First-principles data

formula & space group & system & functional & surface energy [J/m^2] \\
\hline
MnFe7 & Im-3m & (310) surface & DFT (r2SCAN) & 2.3 \\